DFT results

ordered PbZr<sub>0.5</sub>Ti<sub>0.5</sub>O<sub>3</sub> (R3m), Cr<sub>Pb</sub> center, 3a site, CN = 9 (O), d<sub>avg</sub> = 2.77 Å
functional: DD-RSH-CAM
remark: this charge state isn't settled
shortest Cr–O bond length, q = +3: 1.51 Å
distance of the Cr atom from the lattice site, charge +3: 1.07 Å
shortest Cr–O bond length, q = +1: 1.83 Å
distance of the Cr atom from the lattice site, charge +1: 0.84 Å
shortest Cr–O bond length, q = 0: 2.00 Å
distance of the Cr atom from the lattice site, charge 0: 1.29 Å

ZrSiO<sub>4</sub> (I4<sub>1</sub>/amd), Cr<sub>Si</sub> center
functional: HSE06
shortest Cr–O bond length, q = -1: 1.81 Å
distance of the Cr atom from the lattice site, charge -1: 0.00 Å
shortest Cr–O bond length, q = -2: 1.90 Å
distance of the Cr atom from the lattice site, charge -2: 0.00 Å

polar orthorhombic ZrO<sub>2</sub>, Cr<sub>i</sub> center
functional: HSE06
remark: this charge state isn't settled
shortest Cr–O bond length, q = -1: 1.95 Å

ceria (CeO<sub>2</sub>) (Fm-3m), Cr<sub>Ce</sub> center
functional: HSE06
remark: this charge state isn't settled
shortest Cr–O bond length, q = +2: 1.64 Å
distance of the Cr atom from the lattice site, charge +2: 0.00 Å
shortest Cr–O bond length, q = 0: 1.77 Å
distance of the Cr atom from the lattice site, charge 0: 0.76 Å
shortest Cr–O bond length, q = -2: 1.76 Å
distance of the Cr atom from the lattice site, charge -2: 0.75 Å